Calculated properties

wurtzite AlN (P63mc), Zr on Al's site next to a vacancy of N, charge 0, spin 1, about Cs symmetry, nucleus: Al with 4 N at 1.88 to 1.90 Å, 3.31 Å from the atom with the most spin, mean of 2 alike
functional: DD-PBE0 on HSE06 geometries
remark: the isotropic part lacks core polarization
²⁷Al isotropic hyperfine coupling constant: 4.90 MHz
axial part b of the aluminum-27 hyperfine interaction (A∥ = A_iso + 2b): 0.59 MHz

alpha-Al2O3, Hf_Al–Ca_Al, charge -1, spin 1/2, about C3 symmetry, nucleus: Al with 6 O at 1.81 to 2.01 Å, 2.9 Å from the atom with the most spin, mean of 3 alike
functional: DD-PBE0 on HSE06 geometries
remark: the isotropic part lacks core polarization
²⁷Al isotropic hyperfine coupling constant: 8.62 MHz
axial part b of the aluminum-27 hyperfine interaction (A∥ = A_iso + 2b): 0.49 MHz